Computed values

We ran r²SCAN on Ag5CuAu2 in Pmm2 and found that its mean interatomic distance between gold and its 11 nearest neighbouring atoms is 2.859 Å.